DFT results

PBE gives ordered Hf0.25Zr0.75O2 (P-4m2) (+3% biaxial strain in the (001) plane, other dimensions held) a ΔE vs. the undeformed cell of 32.76 meV per atom and an average of the two in-plane principal stresses (tension taken as positive) of 14.80 GPa.